Simulation summary

| crystal | symmetry | method | calculated band gap [eV] |
|---|---|---|---|
| LaSnO₂Br | I4mm | HSE06 | 3.17 |